With r2SCAN, we obtain for N$_3$TaTi$_2$ (space group #71) an energy of formation of -1.66 eV per atom.
Calculations on Be$_3$N$_3$Ti (space group #194) with r2SCAN yield an energy of formation of -1.32 eV per atom.
With r2SCAN, we obtain for B$_4$Co$_7$Zn (space group #38) an energy of formation of -0.13 eV per atom.
Calculations on InTaO3 (space group Fd-3m) with r2SCAN yield an energy of formation of -2.44 eV per atom.
With r2SCAN, we obtain for praseodymium tetraboride (space group #127) an energy of formation of -0.61 eV per atom.
With r2SCAN, we obtain for Nb$_3$O$_{12}$PbRbW (space group #160) an energy of formation of -2.52 eV per atom.
With r²SCAN+rVV10, we obtain for Cl$_6$GeTl$_2$ (space group #225) an energy of formation of -1.19 eV per atom.
With r²SCAN+rVV10, we obtain for B8 beryllium telluride an energy of formation of 0.08 eV per atom.